Simulation summary

* indium(II) selenide (space group C2/m, no. 12): vdW-DF3-opt2 average volume per atom 29.1 Å³/atom
* Ba4OTe3 (space group P4/nmm, no. 129): DFT-r2SCAN average volume per atom 38.4 Å³/atom
* LiVCl3 (space group P6322): r2SCAN+U ρ_calc 2.69 g/cc, ΔE vs. competing phases 33 meV atom⁻¹
* ClCuLu2Se3 (space group P3m1, no. 156): r2SCAN+rVV10 average volume per atom 23.9 Å³/atom
* KVFeAs2 (space group I-4m2): DFT-r2SCAN average volume per atom 22.1 Å³/atom
* BiTeI (space group P3m1): r2SCAN with spin-orbit coupling Rashba coupling strength α_R at the bottom of the conduction band in r2SCAN 3.49 eV Å, single-axis share of the spin texture at the conduction band minimum in r²SCAN 50 %, overall proportion of CBM spin polarization along one axis from r2SCAN 50 %, ΔE_valley (VBM, r2SCAN) 0.000 meV
* Ca2Lu2O5 (space group C2/m, no. 12): DFT-HSE06 theoretical electronic band gap 5.50 eV
* CaNi2Pb (space group P4mm, no. 99): DFT-r2SCAN E_f -0.19 eV atom⁻¹
* HgPbPd (space group I4/mmm, no. 139): DFT-r2SCAN theoretical electronic band gap 0.00 eV
* Ag3O8P2Sr (space group C2/m, no. 12): DFT-r2SCAN theoretical minimum direct energy gap 0.50 eV
* Ba2O6ReTc (space group Fm-3m, no. 225): DFT-HSE06 theoretical minimum direct energy gap 2.15 eV, ρ_calc 8.34 g/cc
* Na2O4SrTi (space group I-42m, no. 121): DFT-r2SCAN ρ_calc 3.62 g/cc, ΔE vs. competing phases 57 meV atom⁻¹, atomisation energy per atom 5.21 eV atom⁻¹
* AuBaBi (space group P63/mmc, no. 194): r2SCAN+rVV10 ρ_calc 9.33 g/cc, ΔE vs. competing phases -93 meV atom⁻¹, atomisation energy per atom 3.78 eV atom⁻¹, total DOS at the Fermi energy 0.04 per eV per atom
* 1T-SSeV: DFT-HSE06 theoretical electronic band gap 0.06 eV
* Al3CoNi2Th3 (space group P-62m, no. 189): DFT-r2SCAN bulk modulus K 109 GPa
* LiOSSb (space group Pna21, no. 33): a learned potential, which relaxed it where DFT didn't MLIP-relaxed volume 17.85 Å³/atom, MLIP formation energy of the MLIP-relaxed structure -1.220 eV atom⁻¹, energy above the hull after geometry optimization with a machine-learning force field alone 109 meV atom⁻¹
* C2CuK (space group P42/mmc, no. 131): DFT-r2SCAN clamped-ion permittivity ε_∞ computed with the r2SCAN functional 3.83
* BaFeAlO4 (space group C2): r2SCAN+U ρ_calc 4.33 g/cc, ΔE vs. competing phases 8 meV atom⁻¹
* BiCaNa (space group Pnma, no. 62): DFT-HSE06 theoretical electronic band gap 0.87 eV
* Cl6FeMn2 (space group Pbcn, no. 60): r2SCAN+U+rVV10 average volume per atom 21.4 Å³/atom
* SSbTi2 (space group P63/mmc, no. 194): DFT-PBE theoretical electronic band gap 0.00 eV
* manganese(II) diarsenate (space group C2/m, no. 12): r2SCAN+U largest atomic magnetic moment 4.24 Bohr magnetons, saturation magnetization 0.00 T, lowest energy among non-FM spin configurations, referenced to FM -5 meV per magnetic atom
* CoFe2O6Tc (space group R3, no. 146): r2SCAN+U ρ_calc 5.81 g/cc
* 6R-calcium digermanide: r2SCAN+rVV10 magnetization M 0.00 μB/atom
* RbHgAs (space group P63/mmc): HSEsol theoretical electronic band gap 0.00 eV
* dibismuth triselenide (space group R-3c, no. 167): r2SCAN+rVV10 ρ_calc 7.03 g/cc, ΔE vs. competing phases 76 meV atom⁻¹, atomisation energy per atom 3.00 eV atom⁻¹; vs experimental value: Bi2Se3 (R-3m): density = 7.5 g/cm³, cohesive energy = 2.62 eV per atom (heats of formation)
* WBr2Cl4 (space group C2/m): HSEsol magnetization M 0.00 μB/atom
* F4FeLi (space group Cmmm, no. 65): r2SCAN+U largest atomic magnetic moment 4.03 Bohr magnetons, saturation magnetization 0.00 T, lowest energy among non-FM spin configurations, referenced to FM -5 meV per magnetic atom
* Li2CoSiO4 (space group P1): r2SCANh electronic band gap (r2SCANh hybrid meta-GGA) 3.86 eV, E_g,dir − E_g (r2SCANh) 0.00 eV
* AgIIn2S3 (space group Cm, no. 8): DFT-r2SCAN magnetization M 0.00 μB/atom
* BeF4O4P2 (space group Cc, no. 9): DFT-HSE06 theoretical electronic band gap 8.29 eV
* CaCl5RbSr (space group Ima2, no. 46): DD-r2SCANH with spin-orbit coupling theoretical electronic band gap 8.56 eV